DFT results

At the r2SCAN-L level, Ti2Si3C5 [P3m1] shows an atomic volume of 11 A^3/atom.
According to rSCAN, In2Sb2TeS3Se2 [Pm] (remark: doubtful: it includes the strain energy of another functional's geometry) has an enthalpy of mixing ΔH_mix from the P21/m end members InSbS2Se and InSbTe2Se of 43.15 meV atom⁻¹.
At the PET-OMAD-S (machine-learned potential) level, CdHg2Te3 [P3m1] shows an atomic volume of 35 A^3/atom.
According to PBEsol, Sc2ZnGa [P4/mmm] has an atomic volume of 18 A^3/atom.
According to LDA, CuScSe2 [I-42d] has a lowest ω_opt(Γ) (< 0 if imaginary) of 35.57 1/cm.
According to PET-OMAD-S (machine-learned potential), SrLa3Zn2 [P4/mmm] has an elastic stiffness coefficient c44 of 18.83 GPa, a polycrystalline Poisson's ratio ν (Hill average) of 0.296, an aggregate compressional wave velocity VP of 2.833 km/s, an isotropic aggregate VS of 1.524 km/s and a ΘD (elastic) of 161.6 K.
According to r2SCAN, YScSb [P4/nmm] has an atomic volume of 26 A^3/atom.
According to r2SCAN, Cu3S2 [R32] (remark: doubtful: the average over energy may be far from the value at the Fermi level itself, and can even change the other way) has a density of electronic states g(E) within roughly 0.2 eV on either side of the Fermi level of 1.005 states/eV per atom.
At the HSE06 level, Li2PbGeS4 [I-42m] (+2.4% [001] uniaxial strain) shows a computed direct gap Eg,dir of 3.044 eV.
At the MS-PBEl level, In3AlNSb3 [Amm2] shows an atomic volume of 28 A^3/atom.
According to PBEsol, CsGaPH [P3m1] has a lowest ω_opt(Γ) (< 0 if imaginary) of 72.49 1/cm, a mean high-frequency relative permittivity of 7.270 and a direction-averaged n(0) of 2.696.
According to PBEsol+SOC, Ti3Rh [Fm-3m] (remark: not the ground state) has a computed band gap of 0.0 eV.
According to PBEsol, Rb2Cu2SeTe [P-6m2] has an atomic volume of 28 A^3/atom.
According to HSE06, Sr2Fe2OS2H2 [I4/mmm] has an atomic volume of 16 A^3/atom.
At the HISS level, Mn5Si [R32] (remark: doubtful; without LO-TO splitting) shows a highest-frequency Γ mode without LO–TO splitting of 229 1/cm.
At the PBEsol level, RbCs4AuP2 [R-3m] shows a computed band gap of 0.8 eV.